Simulation summary

Al₂Li₂Se₃Te (Pm, no. 6) by rev-vdW-DF2 -> mean distance from the Li site to its 4 nearest neighbours 2.707 Å